Simulation summary

RhPtB2 in #22 by PET-OMat-S (machine-learned potential) (remark: doubtful: the cell and its end members may not have kept one structure) -> energy relative to the composition-weighted average of PtB and RhB in their I4/mmm forms -19.95 meV/atom